First-principles data

Compound  Symmetry  Case  Functional  N(E) within ~0.4 eV of E$_{F}$ [states/eV per atom]
AuCu$_{5}$Sn$_{6}$  P$\bar{3}$m1  under 2 GPa pressure  r2SCAN  0.299
WMo7N8  P-6m2  +1% uniaxial strain along [0001]  PBE  0.399